Formula & Case & Method & Remark & Result \\
\hline
Al(C2H5)2* + TiBr4* → Al(C2H5)2Br* + TiBr3* on Al3Ti(110) (Al termination) & - & optB88-vdW//rev-vdW-DF2 & the same calculation in rev-vdW-DF2 missed its lab check; the program warned about an electronic state; a reactant or product has no intact minimum & activation barrier with respect to the separately adsorbed reactants 0.33 eV \\
densified form of amorphous SiO2 & reaction Si-O + HF → Si-F + H-O of one molecule with one Si-O bond, product state for one 1.65 Å Si–O bond chosen for a low-energy transition state, attacked Si bonded to 4 O, leaving O bonded to 2 Si with a bond angle of 124° & r2SCAN+rVV10 & the glass is a bond-switching model & Bader charge on the attacked Si atom 3.28 e; Bader charge on the leaving O atom -1.49 e; Bader charge of the fluorine from the molecule -0.85 e; QTAIM charge of the transferred H atom 0.67 e \\
non-crystalline In–Ga–Zn oxide with [In]:[Ga]:[Zn] = 5:1:6 & O atom (bonded to 4 Zn; 3.90 Å from the defect) at an O vacancy (charge 0; the missing O was bonded to 1 In, 1 Ga and 2 Zn; nearest metals Ga at 1.5 Å, In at 2.0 Å, Zn at 2.1 Å, Zn at 2.8 Å and Zn at 2.9 Å) & r2SCAN & not checked against measurements; a learned potential made the glass; with the core hole its sign may differ & O 1s binding energy shift without final-state effects, relative to the O average in the defect-free film -0.36 eV; initial-state O 1s core-level shift (CLS) from the same atom's binding energy in the pristine structure -0.02 eV \\
Si + Ti system (two neutral atoms in free space) & lowest state found, a positive value means Ti is the positive end of the dipole & scalar-relativistic r2SCAN & - & dipole moment at R = 1.6 Å 1.70 D; dipole moment at R = 1.8 Å 2.79 D; dipole moment at R = 2 Å 3.79 D \\
amorphous form of InGaZnO4 & O atom (bonded to 1 In, 1 Ga and 1 Zn; 4.00 Å from the defect) at interstitial H (charge -1; as a hydroxyl; nearest metals Ga at 2.4 Å, Zn at 2.6 Å, In at 2.8 Å, Ga at 3.1 Å and Zn at 3.3 Å) & LAK on r2SCAN geometries & such values missed their lab check; a learned potential made the glass; metals trap two of the electrons, and in HSE06 such forms are almost never as stable as charge +1; includes a lasting rearrangement of the glass & ¹⁷O quadrupole coupling C_Q (eQV_zz/h) 4.22 MHz \\
InGaZnO4 (R3m) with W on 11.1% of the In sites (1.4×10²¹ cm⁻³) & crystal with Ga and Zn in separate layers, periodic array of neutral dopants, at the undoped r2SCAN lattice, a competing form, site symmetry m & r2SCAN & not checked against measurements & energy relative to the preferred form with site symmetry m 0.95 eV; mean radius R1 of the first coordination shell of W 2.035 Å; minimum nearest-neighbor bond length d_min of W 2.017 Å; longest first-neighbour distance around the tungsten atom 2.059 Å; W displacement from the substitutional site 0.02 Å \\
amorphous Al2O3 with 7.2 F per nm² & ligand transfer F* + SiCl4 → Cl* + SiFCl3, which hands Cl to a top Al atom (originally bonded to 2 O and 2 F), 1.11 nm² cell & RPBE//r2SCAN+rVV10 & r2SCAN+rVV10 missed its lab check on barriers; one patch of a glass that a learned potential made; the surface is metastable, as it has a lower form & activation barrier relative to the adsorbed state 0.67 eV; energy of the transition state relative to the isolated reactants 0.88 eV; reverse reaction barrier with the products still adsorbed 0.74 eV; effective activation energy Ea,eff (largest uphill climb from any state to a later one, desorption included) 0.88 eV \\
Ru adatom on Mo(110) & - & transition-state theory on PBEsol with r2SCAN+rVV10's prefactor & the same calculation in r2SCAN+rVV10 missed its lab check on barriers & hopping rate per path in the easiest direction at 25 °C 0.46 s⁻¹; hopping rate per path in the easiest direction at 100 °C 160 s⁻¹; hopping rate per path in the easiest direction at 250 °C 120000 s⁻¹; hopping rate per path in the easiest direction at 400 °C 5e+06 s⁻¹ \\